Computed values

Q: What does derived from AMSET without the carriers' screening of phonons (r²SCAN's bands fitted to HSE06's, with spin-orbit coupling), and from the phonons' Boltzmann equation (r²SCAN+U) give for monoclinic TiGe2O6 [C2/c, #15]?
A: The peak p-type ZT at 900 K with the lattice thermal conductivity scaled from 300 K is 0.143.

Task: estimate the derived from AMSET without the carriers' screening of phonons (r²SCAN's bands fitted to HSE06's, with spin-orbit coupling), and from the phonons' Boltzmann equation (r²SCAN) result for tetragonal Cd2GeSiP4 [I-4, #82] (temperature: 900, bands: hse06, carriers: holes, doping: 19).
Answer: peak p-type ZT at 900 K with the lattice thermal conductivity scaled from 300 K 0.59

Q: What does derived from AMSET without the carriers' screening of phonons (r²SCAN's bands fitted to HSE06's, with spin-orbit coupling), and from the phonons' Boltzmann equation (r²SCAN+U) give for orthorhombic SnTiO4 [Cmmm, #65]?
A: The peak p-type ZT at 900 K with the lattice thermal conductivity scaled from 300 K is 0.066.

Task: estimate the derived from AMSET without the carriers' screening of phonons (r²SCAN's bands fitted to HSE06's, with spin-orbit coupling), and from the phonons' Boltzmann equation (r²SCAN+rVV10) result for MgZnS2 [P-4m2].
Answer: peak p-type ZT at 900 K with the lattice thermal conductivity scaled from 300 K 0.238